Simulation summary

## InMg2AgSe4 [I-42m], Ag vacancy defect
r2SCAN+rVV10 with HSE06 band edges results
remark: further charges may be stable
full width at half maximum of the emission band at 300 K for electron capture at charge 0: 0.38 eV

## Y2ZnS4 [Pnma], Zn on Y's site, site 4a at 0 0 0
r2SCAN with HSE06 band edges results
full width at half maximum of the emission band at 300 K for electron capture at charge 0: 0.43 eV

## Cd4TeSe3 [P-43m], Se self-interstitial
r2SCAN+rVV10 with HSE06 band edges results
full width at half maximum of the emission band at 300 K for electron capture at charge +1: 0.28 eV

## hexagonal BN, Zn interstitial
r2SCAN+rVV10 with HSE06 band edges results
full width at half maximum of the emission band at 300 K for electron capture at charge +1: 0.56 eV

## monoclinic TaRbO3 [C2/m], O-site N, 4i site at (0.12, 0, 0.45)
r2SCAN with HSE06 band edges results
remark: further charges may be stable
full width at half maximum of the emission band at 300 K for electron capture at charge 0: 0.75 eV

## m-ZrO2, O-site C, Wyckoff 4e, x = 0.43, y = 0.17, z = 0.66
HSE06 results
remark: further charges may be stable
full width at half maximum of the emission band at 300 K for electron capture at charge +4: 0.78 eV

## CrVO4-type InPO4 [Cmcm], H interstitial
r2SCAN with HSE06 band edges results
remark: further charges may be stable
PL FWHM (300 K, hole capture, initial charge 0): 0.82 eV

## wurtzite GaN [P63mc], Ga vacancy defect
HSE06 results
full width at half maximum of the emission band at 300 K for electron capture at charge 0: 0.42 eV